Simulation summary

The 193Ir Mössbauer spectrum of Sr2IrIn in Amm2 was studied in r2SCAN, where its Ir quadrupole splitting equals 2.15 mm/s, its Vzz at the Ir nucleus equals 12.4 ×10²¹ V/m² and its iridium electric field gradient (EFG) asymmetry parameter equals 0.89.
tetragonal NbV2Al4 in I4/mmm, tetragonal was studied in r2SCAN, where its energy above hull (E_hull) equals 34 meV/atom.